Si–C scission (cluster: Si(OH)$_3$-CH$_3$, model for: low-k OSG, etchant: aq. HF$_2$⁻) (3 further explicit waters, etchant at 1 mol/L, associative path) was studied in LC-ωPBE-D3(BJ)/SMD//B3LYP-D4 (remark: this method missed its lab check; the change with temperature is unreliable; B3LYP-D4 and ωB97M-V disagree, so the saddle may be misplaced), where its log₁₀(k$_{TST}$/s⁻¹) per bond (80 °C, [etchant] = 1 M) equals -12.0.
the aqueous cleavage of the Si-C bond of Si(OH)3-CH=CH2 (a cluster model of a low-k film, as made or after a plasma) by acid hydrolysis with H3O⁺ (3 further explicit waters, etchant at 1 mol/L, direct path with no adduct) was studied in ωB97M-V/C-PCM//B3LYP-D4 (remark: this method missed its lab check; the change with temperature is unreliable; probably too high, as the hydronium must stay beside the bond), where its log₁₀(k$_{TST}$/s⁻¹) per bond (80 °C, [etchant] = 1 M) equals -9.0 and its log₁₀(k$_{TST}$/s⁻¹) per bond (160 °C, [etchant] = 1 M) equals -6.9.
Within r2SCAN-D4/SMD//B3LYP-D4, the aqueous oxidation of the Ge-Ge bond of GeH(GeH3)(SiH3)-GeH3 (a cluster model of SiGe) by peracetic acid (3 further explicit waters, etchant at 1 mol/L, one-step oxidation) (remark: this method missed its lab check; the change with temperature is unreliable; B3LYP-D4 and ωB97M-V disagree, so the saddle may be misplaced; ωB97M-V's barriers for Ge and SiGe are far above those from measured etch rates) is found to have a log₁₀(k$_{TST}$/s⁻¹) per bond (80 °C, [etchant] = 1 M) of -2.7.
Within r2SCAN-D4/SMD//B3LYP-D4, the aqueous cleavage of the Si-Ge bond of SiH2(OH)-GeH3 (a cluster model of SiGe) by OH⁻ (3 further explicit waters, etchant at 1 mol/L, associative path) (remark: this method missed its lab check; the change with temperature is unreliable; ωB97M-V's barriers for Ge and SiGe are far above those from measured etch rates) is found to have a log₁₀(k$_{TST}$/s⁻¹) per bond (80 °C, [etchant] = 1 M) of 4.0.